{"formula": "HfZrCS", "sg": "P6_3mc", "case": "sulfur-site chlorine, 1 of 8 replaced", "xc": "r2SCAN meta-GGA", "density of states within about 0.4 eV of the Fermi energy [states/eV per atom]": 0.249}
{"formula": "ZrTi2TaN4", "sg": "P2/m", "case": "tantalum-site antimony, 1 of 4 replaced", "xc": "PET-OMat-S (machine-learned potential)", "ΔE_sub [eV]": 5.42}